Calculated properties

Compound, Space group, Case, Method, Result
Cs2RbInI4, "P2/m, monoclinic", "neutral rubidium antisite on the cesium site (site 2 of 2), supercell of 32 atoms", r2SCAN, mean outward displacement of first-shell atoms from the defect site -0.098 Å; maximum host-atom displacement Δr_max 0.104 Å
SnSeTe, Pnma, "(110) surface, 7.8 Å film", HSE06, calculated VBM–CBM gap 0.00 eV